First-principles data

compound; symmetry; case; method; remark; result
BaCo2Cu; Cm, #8; -; r²SCAN; -; "average DOS within approximately ±0.4 eV of the Fermi level 0.780 states/eV per atom; spin polarization ratio near the Fermi energy -49.73 %; highest Γ-point phonon frequency of the simulation cell 281.8 1/cm; highest spin moment of any atom 1.711 Bohr magnetons"
Si7Ge9; P3m1; +2.4% uniaxial strain along [0001]; r²SCAN; -; average volume per atom 21.9 Å³/atom
LaPd2Ag3; P6/mmm, #191; -; HSE03+SOC; -; average DOS within approximately ±0.2 eV of the Fermi level 0.317 states/eV per atom
SrMgZn2; Amm2, #38; -; HSE06; without LO-TO splitting; highest optical phonon frequency at Γ 193 1/cm